DFT results

Pb4S2SeTe (R3m) | DFT (PBEsol) | lowest optical phonon at the zone centre (negative if imaginary): 35.40 cm⁻¹
TaTiW6 (Cmmm) | PBEsol+DMFT | largest lasting moment of a d shell in the paramagnet: 0.081 μB | largest instantaneous moment of a d shell: 1.581 μB | mass enhancement of the quasiparticles: 1.020
Ba2CdAl2O6 (C2/m) | DFT (r2SCAN) | lowest optical phonon at the zone centre (negative if imaginary): 16.02 cm⁻¹ | mean electronic relative permittivity: 3.648 | long-wavelength refractive index (mean over directions): 1.910
tetragonal Rh₅Zn (No. 123), (001)-plane biaxial strain: +1.6% | SevenNet-0 (machine-learned potential) (remark: without LO-TO splitting) | highest zone-center phonon: 196 cm-1
In3Ga2P2Sb3 (R3m) | DFT (LDA) | shear modulus (Hill average): 27.07 GPa | Young's modulus (Hill average): 69.95 GPa | elastic constant C11: 92.12 GPa | elastic constant C12: 39.11 GPa | elastic constant C13: 32.96 GPa | elastic constant C33: 111.5 GPa
trigonal ordered In₀.₂₅Ga₀.₅Al₀.₂₅Sb (No. 156) | HSEsol | calculated smallest direct gap: 0.519 eV
orthorhombic TiHfMoC₃ (No. 44) | PET-OMAD-S (machine-learned potential) | bulk modulus: 260 GPa
cubic Cs₂RbAlF₆ (No. 225) | DFT (r2SCAN) | calculated band gap: 7.7 eV